First-principles data

BaGaPd2Sn in P4/nmm, #129
functional: r2SCAN
width of the photon-energy range with hyperbolic dispersion: 0.00 eV
absorptive part ε2 of the interband dielectric function averaged from 800 to 2500 nm: 39

HfPd5Sn in P4/mmm, #123
functional: r2SCAN
density of electronic states at εF: 0.20 per eV per atom